First-principles data

Task: estimate the r2SCAN result for the recoil ejection of Cu from the surface of adsorbate-free Cu(100) (kick at 25° to the outward normal, random open azimuth, to the outermost Cu (tied to the surface by 8 Cu-Cu bonds), 1.01 nm² in-plane cell, 0 K).
Answer: mean length of its Cu-Cu bonds to the surface (before the kick) 2.50 Å, Bader charge of the kicked Cu (before the kick) -0.02 e and mean Bader charge of the Cu bonded to it (before the kick) 0.00 e